Compound; Symmetry; System; Theory; BSE depth of the lowest-energy O K-edge XAS peak below the CBM [eV]; Linear dichroism in O K-edge XAS [Mb]
Be2NOF5; P212121; element: O; BSE on r²SCAN; 7.8; 9.99
triclinic Br5Ga3O; #2; element: O; BSE on r²SCAN; 0.9; 4.57
(NO)(AsF6); Pa-3; element: O; BSE on r²SCAN; 8.4; 0.00